Simulation summary

HSE06 at r2SCAN's lattice run on zinc blende indium(III) phosphide, Si on the In site paired with a vacancy on the P sublattice (Si_In–V_P), q = +1, point group Cs finished: mean distance from Si to 3 P neighbours (for the defect's Si, 64-site cell, one k-point) = 2.285 Å